{"compound": "WCl₅ on hydroxylated m-HfO₂(1̄11) (2.3 terminal OH, 2.3 bridging OH, 2.3 H₂O per nm²)", "system": "coverage 0.76 per nm², intact", "method": "RPBE-D3//r²SCAN+rVV10", "remark": "not checked against measurements; a bond of the surface opens", "adsorption energy (negative if bound) [eV]": -2.71}
{"compound": "NH on hydroxylated α-cristobalite SiO₂(101) with 4.9 Q3 silanols per nm²", "system": "coverage 0.61 per nm², intact", "method": "rev-vdW-DF2//r²SCAN+rVV10", "remark": "the same calculation in r2SCAN+rVV10 missed its lab check; at best metastable, as a reacted form is lower in r2SCAN+rVV10", "adsorption energy (negative if bound) [eV]": -0.34}
{"compound": "atomic N adsorbed on bare α-Al2O3(0001)", "system": "coverage 0.73 per nm²", "method": "ωB97M-V//r²SCAN+rVV10", "remark": "not checked against measurements", "adsorption energy (negative if bound) [eV]": -0.88, "adsorption energy with respect to 1/2 N₂(g) [eV]": 4.13}
{"compound": "C2H4 adsorbed on chlorinated rutile TiO2(110), with 2.6 terminal Cl and 2.6 bridging Cl per nm²", "system": "coverage 0.87 per nm², intact", "method": "HSE06-D3//r²SCAN+rVV10", "remark": "not checked against measurements; depends on the slab's thickness", "adsorption energy (negative if bound) [eV]": -0.61}
{"compound": "atomic O adsorbed on bare Ru(10-10)", "system": "coverage 1.09 per nm²", "method": "vdW-DF2", "remark": "the same calculation in r2SCAN+rVV10 missed its lab check", "adsorption energy (negative if bound) [eV]": -5.42, "adsorption energy with respect to 1/2 O₂(g) [eV]": -2.73}
{"compound": "H₂O surface species on a NbSi₂(101̄2) slab with silicon termination", "method": "optB88-vdW//rev-vdW-DF2", "remark": "the same calculation in rev-vdW-DF2 missed its lab check", "adsorption energy E_ads (negative = bound) [eV]": -0.47}
{"compound": "NH₂ on 1 ML H-capped Si(110) (one H atop each top Si)", "system": "coverage 0.80 per nm², intact", "method": "HSE06-D3//r²SCAN+rVV10", "remark": "not checked against measurements; at best metastable, as a reacted form is lower in r2SCAN+rVV10; a bond of the surface opens", "adsorption energy (negative if bound) [eV]": -1.38}
{"compound": "aniline adsorbed on bare Ir(111)", "system": "coverage 0.98 per nm², intact", "method": "vdW-DF2", "remark": "the same calculation in r2SCAN+rVV10 missed its lab check", "adsorption energy (negative if bound) [eV]": -0.41}
{"compound": "HCl on F- and NH-terminated β-Si₃N₄(0001) (6.0 and 6.0 per nm², respectively)", "system": "coverage 0.67 per nm², intact", "method": "RPA@PBEsol//r²SCAN+rVV10", "remark": "not checked against measurements", "adsorption energy (negative if bound) [eV]": -0.17}
{"compound": "atomic I adsorbed on Co(0001)", "method": "r²SCAN+rVV10//rev-vdW-DF2", "remark": "the same calculation in rev-vdW-DF2 missed its lab check", "adsorption energy E_ads (negative = bound) [eV]": -3.42, "ΔE_form (ref. HI(g) and H₂(g)) [eV]": -2.33}
{"compound": "trisilylamine adsorbed on bare Si0.5Ge0.5(100), with buckled dimers (p(2×2))", "system": "coverage 0.82 per nm², intact", "method": "rev-vdW-DF2//r²SCAN+rVV10", "remark": "the same calculation in r2SCAN+rVV10 missed its lab check; one random arrangement of the alloy; at best metastable, as a reacted form is lower in r2SCAN+rVV10", "adsorption energy (negative if bound) [eV]": -0.85}
{"compound": "HNMe2 adsorbed on bare AlN(10-10)", "system": "coverage 1.08 per nm², intact", "method": "RPBE-D3//r²SCAN+rVV10", "remark": "not checked against measurements", "adsorption energy (negative if bound) [eV]": -2.07}
{"compound": "MoCl₅ surface species on a Mo₅Si₃(110) slab with silicon termination", "method": "r²SCAN+rVV10//rev-vdW-DF2", "remark": "the same calculation in rev-vdW-DF2 missed its lab check", "adsorption energy E_ads (negative = bound) [eV]": -4.12, "formation energy with Mo(s), HCl(g) and H₂(g) as reference states [eV]": -4.90}
{"compound": "SiF₂ surface species on a NiSi₂(111) slab with silicon termination", "method": "optB88-vdW//rev-vdW-DF2", "remark": "the same calculation in rev-vdW-DF2 missed its lab check", "adsorption energy E_ads (negative = bound) [eV]": -1.45, "reaction energy to form it from the gases HF, SiH₄ and H₂ [eV]": -2.64}
{"compound": "Ti(NMe2)4 adsorbed on fluorinated monoclinic ZrO2(-111), with 18.0 F per nm²", "system": "coverage 0.75 per nm², intact", "method": "HSE06-D3//r²SCAN+rVV10", "remark": "not checked against measurements; the surface is metastable, as it has a lower form; a bond of the surface opens", "adsorption energy (negative if bound) [eV]": -1.33}
{"compound": "InCl3 adsorbed on bare β-Ga2O3(010)", "system": "coverage 0.73 per nm², intact", "method": "ωB97M-V//r²SCAN+rVV10", "remark": "not checked against measurements; partly dissociated, with a bond stretched by over 18%; counts from the monomer, though the vapour can be largely dimers; the surface is metastable, as it has a lower form; a bond of the surface opens", "adsorption energy (negative if bound) [eV]": -3.83}